Computed values

- cadmium tin zinc telluride CdSnZn2Te4 (C2/m), (010) plane strained biaxially by +3%: AM05 density of states within about 0.2 eV of the Fermi level 0.193 states/eV per atom
- SrAgSn intermetallic (Imm2): AM05 theoretical band gap 0.0 eV
- Sr2NbO4 (I4/mmm), +1% uniaxial strain along [110]: MACE-MPA-0 (machine-learned potential) volume 15 Å³/atom
- magnesium cadmium zinc selenide Mg6CdZnSe8 (P4/mmm): r2SCAN formation energy -1.2 eV/atom
- Cu3AsSe3S (R3m), at p = 2 GPa: PBEsol volume 20 Å³/atom
- MnPtCu2 (I4/mmm): PBEsol elastic constant C12 160.7 GPa, elastic constant C13 153.0 GPa, elastic constant C33 232.2 GPa, elastic constant C44 100.9 GPa, largest spin moment on one atom 3.650 μB, Poisson's ratio (Hill average) 0.332
- barium titanium sulfide Ba3Ti2S6 (I4/mmm): MACE-MPA-0 (machine-learned potential) volume 26 Å³/atom
- YNi3Al4 intermetallic (Im-3m): BEEF-vdW (remark: doubtful: the cell and its end members may not have kept one structure) energy of mixing from YAl and NiAl in the Pm-3m structure 511.8 meV/atom
- NaNO2 (Imm2): PBEsol+D3(BJ) formation energy -1.1 eV/atom [measured: formation enthalpy = -359 kJ/mol (rhombic, 298 K)]
- AgAl intermetallic (P4/mmm): LAK theoretical band gap 0.0 eV
- In4PNSb2 (Amm2): PET-MAD-S 1.6 (machine-learned potential) bulk modulus 59 GPa
- InAl2 (I4/mmm): optB86b-vdW (remark: doubtful: it includes the strain energy of another functional's geometry) formation energy 0.1 eV/atom
- BaAuSn3 intermetallic (I4mm): AM05 formation energy -0.6 eV/atom
- molybdenum phosphide Mo2P3 (P-6m2): LDA volume 15 Å³/atom
- chalcopyrite MgSnP2: PBEsol (remark: without LO-TO splitting) highest zone-center phonon 360 cm-1
- cesium copper cadmium telluride CsCuCdTe2 (Cmme): HSE06 theoretical band gap 2.7 eV